Calculated properties

Q: What does DFT-LDA give for lithium bismuthate (LiBiO3) (R3c)?
A: The volume per atom is 11.4 Å³/atom.

Q: What does DFT (r2SCAN) give for Ge11Sn3 (Cm)?
A: The average distance from the Sn site to its 4 nearest neighbors is 2.627 angstrom.

Task: estimate the PET-MAD-S 1.6 (machine-learned potential) result for Al1 As1 In1 Sb1 (Pmm2).
Answer: K_0 54 GPa

Q: What does DFT (PBE) give for Ge3 O8 Si1 (C2)?
A: The calculated minimum direct energy gap is 3.639 eV.

Task: estimate the SevenNet-l3i5 (machine-learned potential) result for Ga2 In2 Se1 Te3 (Fmm2) (remark: without LO-TO splitting).
Answer: highest-frequency Γ mode without LO–TO splitting 227 cm^-1

Q: What does PBE+U give for Cr2 F9 O3 V2 (C2)?
A: The calculated E_g sampled on the k-grid (possibly larger than the full-zone gap, set to 0 when less than 0.1 eV) is 0.76 eV.

Task: estimate the HSEsol+SOC result for As1 B1 In1 P1 (R3m).
Answer: calculated E_g 0.59 eV

Task: estimate the DFT (PBEsol) result for Cs2SnBr4Cl2 (I4/mmm) (remark: without LO-TO splitting).
Answer: highest-frequency Γ mode without LO–TO splitting 279 cm^-1

Task: estimate the DFT (PBE) result for Na2LiF3 (P-3m1) (-2% biaxial strain in the (0001) plane) (remark: without LO-TO splitting).
Answer: highest-frequency Γ mode without LO–TO splitting 491 cm^-1

Task: estimate the DFT (PBE) result for hcp metallic silver (uniaxial strain ε = -1% along [0001]).
Answer: D(E) averaged from about 0.2 eV below to about 0.2 eV above E_F 0.294 states/eV per atom, strain energy 0.690 meV atom⁻¹ and tension-positive uniaxial stress -1.173 GPa

Q: What does PBE+D3(BJ) give for InAlN2 (P3m1) (at 15 GPa)?
A: The volume per atom is 12.0 Å³/atom.

Q: What does RPBE give for hafnium zirconate (HfZrO4) (P-4m2) (-3% (001) biaxial strain)?
A: The volume per atom is 11.2 Å³/atom.

Task: estimate the PET-OMat-S (machine-learned potential) result for Ge1 Mn6 Pb1 (P4/mmm) (remark: not the ground state).
Answer: modulus of rigidity (Hill average) 60.69 GPa, Hill-averaged Young's modulus 150.9 GPa, single-crystal elastic constant C11 198.9 GPa, single-crystal elastic constant C12 7.65 GPa, single-crystal elastic constant C13 81.50 GPa and single-crystal elastic constant C33 143.3 GPa

Q: What does DFT (PBEsol) give for N3 Nb1 Ti2 (P-3m1) (fixed Zr2NbN3 cell)?
A: The mean NN distance is 2.230 angstrom and the average distance from the Ti site to its 6 nearest neighbors is 2.227 angstrom.

Q: What does DFT (PBE) give for C7Si5 (Cm)?
A: The E_f is 0.39 eV/atom.

Q: What does DFT (PBE) give for C1 N1 Nb1 W1 (P4/mmm)?
A: The volume per atom is 10.6 Å³/atom.